* Cu2O (Pn-3m, No. 224), +2.4% (001) biaxial strain, out-of-plane dimension fixed: rigid-ion Morse (force field) strain energy 9.402 meV per atom, mean in-plane stress (negative in compression) 4.521 GPa
* HfZrSi2O8 (I-4m2), +4.5% biaxial strain in the (001) plane: PBEsol (remark: doubtful) strain energy 45.22 meV per atom
* Co4GaGe3 (R3), -1% biaxial strain in the (11-20) plane: CHGNet 0.3.0 (machine-learned potential) strain energy 1.188 meV per atom, mean in-plane stress (negative in compression) -1.480 GPa
* Al3P2As (P3m1, No. 156), -1% [0001] uniaxial strain: GFN1-xTB (tight binding) strain energy 0.770 meV per atom, σ (uniaxial, tension positive) -1.154 GPa
* CaCO3 (Pnma, No. 62), +2% (010) biaxial strain, out-of-plane dimension fixed: PBE strain energy 3.432 meV per atom, mean in-plane stress (negative in compression) 2.466 GPa
* Si2GeSn (Pm, No. 6), (010)-plane biaxial strain: +1.5%: GFN1-xTB (tight binding) strain energy 3.722 meV per atom, mean in-plane stress (negative in compression) 1.636 GPa
* GeScSb3S7 (P3m1, No. 156), -1% [0001] uniaxial strain: r2SCAN+rVV10 strain energy 0.298 meV per atom, σ (uniaxial, tension positive) -0.427 GPa
* Y2Sc3N5 (C2/m, No. 12), [001], [010] shear strain component = +1.2%: PBE strain energy 0.757 meV per atom, shear stress component 1.574 GPa
* HgPbO3 (R32, No. 155), (0001)-plane biaxial strain: -2%: PBE strain energy 7.967 meV per atom, mean in-plane stress (negative in compression) -4.011 GPa
* LiNbO3-type MgSiO3, +1.5% [0001] uniaxial strain: rigid-ion Morse (force field) strain energy 1.748 meV per atom, σ (uniaxial, tension positive) 4.119 GPa
* CdZn3STe3 (Pm, No. 6), (001)-plane biaxial strain: -1%: PET-OMat-S (machine-learned potential) strain energy 1.261 meV per atom, mean in-plane stress (negative in compression) -0.721 GPa
* KLaTe2 (R-3m, No. 166), +2% [1-100] uniaxial strain: revPBE strain energy 1.823 meV per atom, σ (uniaxial, tension positive) 0.737 GPa